formula	space group	theory	density of states at the Fermi level [per eV per atom]
Zr2V3Ge4	Pnma	DFT (r2SCAN)	0.40
Ni7GaAs2	I4/mmm	DFT (r2SCAN)	0.35
HfNbGa	P4/nmm	DFT (r2SCAN)	0.73
Hf3Cu2	I4/mmm	DFT (r2SCAN)	0.66
V6CuAl5	Immm	DFT (r2SCAN)	0.27
Y2MnAgC	P4/mmm	DFT (r2SCAN)	0.38
Y3CuZn	Cmcm	DFT (r2SCAN)	0.72
Ca2Zn3Si	Fmmm	DFT (r2SCAN)	0.51